Simulation summary

crystal	symmetry	theory	remark	net magnetic moment μ [μB/atom]
B2 ScPt	-	r2SCAN	-	0.00
tin(II) thiocyanate (Sn(SCN)2)	P-1	r²SCAN+rVV10	-	0.00
Ca2ZrF8	P-421c	r2SCAN	-	0.00
zircon lutetium orthovanadate	-	r2SCAN	-	0.00
SrMo2O4(AsO4)2	P21/c	r2SCAN	-	0.00
AgIn3P2Te2	P-4m2	r2SCAN	-	0.00
Mn3Pd20P6	Fm-3m	r2SCAN	the magnetic order is undecided	0.16
TaVGeC	P-3m1	r2SCAN	-	0.00
MgZrNi4	F-43m	r2SCAN	-	0.00
Rb4BaF5	I4/m	r2SCAN	-	0.00
ErFeIr	Imma	r2SCAN	4f moments left out	0.90
MnPd3O6	Cmmm	r²SCAN+U	-	0.00
wurtzite GaP	P63mc	r2SCAN	-	0.00
Zn2SiSe4	I-4	r²SCAN+rVV10	-	0.00
Fe5Ga2Si	I4/mmm	r2SCAN	-	0.00
Y2MoO6	C2/c	HSE06	-	0.00
Ba2Cd3In	Cm	r²SCAN+rVV10	-	0.00
La2SiP	Cmcm	HSE06	-	0.00
HgGaON	Pca21	HSE06	-	0.00
Ca4ZrO6	R-3c	r2SCAN	-	0.00
LiBS2	I-42d	r2SCAN	-	0.00
Fe7Al3	C2/m	r2SCAN	-	1.71
CaScIn	P63/mmc	r2SCAN	-	0.00
Mn3In2Cl8	C2/m	r2SCAN	-	0.00
Y2Pd5Au5	C2/m	r2SCAN	-	0.00
CuGeAsTe	R3m	r2SCAN	-	0.00
Mg3Te2Se	Cmc21	r²SCAN+rVV10	-	0.00
copper magnesium tin selenide (Cu2MgSnSe4)	I-4	r²SCAN+rVV10	-	0.00
NiMnP2O7	C2	r²SCAN+U	-	0.00
ThSbN	C2/m	r²SCAN+rVV10	-	0.00
Ba3In2N4	Pnna	HSE06	-	0.00
Co8Pt3	C2/m	r2SCAN	-	1.49